Simulation summary

Crystal & Symmetry & Functional & Result \\
\hline
Cs4CdGe2O7 & P-1 & r²SCAN & electron density of states mass 0.48 m_e; effective density of conduction states at 300 K 8.2e+18 per cm³; distance to the next conduction band 1.62 eV; hole mass 8.7 m_e; hole density of states mass 11 m_e; effective density of valence states at 300 K 8.6e+20 per cm³ \\
YbSi2O2N2 & P1 & r²SCAN & electron density of states mass 0.62 m_e; effective density of conduction states at 300 K 1.2e+19 per cm³; distance to the next conduction band 1.25 eV; distance to the next valence band 0.01 eV \\
KCdNiCl6 & C2 & r2SCAN+U+rVV10 & electron density of states mass 13 m_e; effective density of conduction states at 300 K 1.2e+21 per cm³; distance to the next conduction band of its spin 1.79 eV; hole mass 18 m_e; hole density of states mass 16 m_e; effective density of valence states at 300 K 1.7e+21 per cm³ \\
Ca2N2S & C2/c & r²SCAN & electron density of states mass 2.0 m_e; effective density of conduction states at 300 K 7.2e+19 per cm³; distance to the next conduction band of its spin 0.02 eV; hole mass 2.3 m_e; hole density of states mass 4.0 m_e; effective density of valence states at 300 K 2e+20 per cm³ \\
Cs2LiAmCl6 & Fm-3m & r2SCAN+rVV10 & electron density of states mass 3.9 m_e; effective density of conduction states at 300 K 1.9e+20 per cm³; distance to the next conduction band of its spin 3.54 eV; distance to the conduction bottom of the other spin 2.58 eV; hole mass 7.2 m_e; hole density of states mass 9.0 m_e \\
Ca(AsF6)F & P-1 & r²SCAN & electron density of states mass 1.0 m_e; effective density of conduction states at 300 K 2.7e+19 per cm³; distance to the next conduction band 0.76 eV; hole mass 26 m_e; hole density of states mass 23 m_e; effective density of valence states at 300 K 2.7e+21 per cm³ \\
spinel Tm2MgSe4 & - & r2SCAN+rVV10 & electron density of states mass 0.38 m_e; effective density of conduction states at 300 K 6e+18 per cm³; distance to the next conduction band 0.51 eV; hole mass 0.94 m_e; hole density of states mass 2.2 m_e; effective density of valence states at 300 K 8.2e+19 per cm³ \\
Cs2BrF & P4/nmm & r2SCAN+rVV10 & electron density of states mass 0.45 m_e; effective density of conduction states at 300 K 7.6e+18 per cm³; distance to the next conduction band 0.55 eV; hole mass 8.6 m_e; hole density of states mass 17 m_e; effective density of valence states at 300 K 1.7e+21 per cm³ \\